Simulation summary

Within DFT (PBEsol), Be2CdS2Se (space group #44) (-1.6% [100] uniaxial strain) is found to have an energy relative to the unstrained cell of 1.584 meV/atom and a uniaxial stress, positive in tension of -1.795 GPa.

Within DFT (PBEsol), chalcopyrite AgAlS2 (space group I-42d) (-2% uniaxial strain along [001]) is found to have an energy relative to the unstrained cell of 0.913 meV/atom and a uniaxial stress, positive in tension of -0.689 GPa.

Al2BGa2P5 (space group #160) (+1.5% biaxial strain parallel to (10-10), zero out-of-plane strain) was studied in r2SCAN meta-GGA, where its energy relative to the unstrained cell equals 6.157 meV/atom and its mean in-plane stress, positive in tension equals 3.399 GPa.

Within EAM (force field), Au (+3% [001] uniaxial strain) is found to have an energy relative to the unstrained cell of 3.131 meV/atom and a uniaxial stress, positive in tension of 2.353 GPa.

Within r2SCAN meta-GGA, K3P (space group #194) (+3.6% biaxial strain parallel to (0001), zero out-of-plane strain) (remark: doubtful) is found to have an energy relative to the unstrained cell of 10.62 meV/atom.

Al6As5Sb (space group #156) (-3% biaxial strain parallel to (0001)) was studied in DFT (PBEsol), where its energy relative to the unstrained cell equals 21.09 meV/atom and its mean in-plane stress, positive in tension equals -4.683 GPa.

C3GeSi4 (space group #215) (+1.6% biaxial strain parallel to (001), zero out-of-plane strain) was studied in HSE06 hybrid DFT, where its energy relative to the unstrained cell equals 7.842 meV/atom and its mean in-plane stress, positive in tension equals 6.074 GPa.

Within PET-OMAD-S (machine-learned potential), Cu3Sn (space group P63/mmc) (-2% biaxial strain in the (0001) plane) is found to have an energy relative to the unstrained cell of 4.993 meV/atom and a mean in-plane stress, positive in tension of -3.104 GPa.

gamma-Si3N4 (space group Fd-3m) (+4.5% uniaxial strain along [111], other dimensions held) was studied in r2SCAN meta-GGA, where its energy relative to the unstrained cell equals 38.35 meV/atom and its uniaxial stress, positive in tension equals 32.27 GPa.

rock-salt BaO (+1.2% biaxial strain parallel to (001)) was studied in r2SCAN+D4, where its energy relative to the unstrained cell equals 2.354 meV/atom and its mean in-plane stress, positive in tension equals 1.663 GPa.

Within PET-OMat-S (machine-learned potential), LaLuCo2Si2 (space group Imma) (+1.2% uniaxial strain along [100]) (remark: doubtful: it relaxed to a cell whose proportions differ from the given one's by over 8%) is found to have an energy relative to the unstrained cell of 1.129 meV/atom and a uniaxial stress, positive in tension of 1.546 GPa.

zinc-blende CuO (-2.4% [110] uniaxial strain) was studied in MACE-MPA-0 (machine-learned potential), where its energy relative to the unstrained cell equals 0.611 meV/atom and its uniaxial stress, positive in tension equals -0.769 GPa.